Co$_2$CuLi$_2$O$_6$ (C2/m, no. 12) by r2SCAN+U -> density 4.89 g/cm3, energy above the convex hull of competing phases 78 meV/atom
ZnSr$_{15}$Ge$_{16}$O$_{48}$ (I4mm, no. 107), spin-unpolarized by r2SCANh -> density 6.32 g/cm3